Calculated properties

At the harmonic transition-state theory on r2SCAN+rVV10//rev-vdW-DF2 level, the reaction Mo((CH3)3CN)2(N(CH3)2)* → Mo((CH3)3CN)(N(CH3)2)* + (CH3)3CN* on Mo(321) (remark: the same calculation in rev-vdW-DF2 missed its lab check on barriers) shows a log₁₀ of the forward rate constant k_f (s⁻¹) at 200 °C of 7.9, a log₁₀ of the forward rate constant k_f (s⁻¹) at 300 °C of 8.7 and a log₁₀ of the forward rate constant k_f (s⁻¹) at 400 °C of 9.2.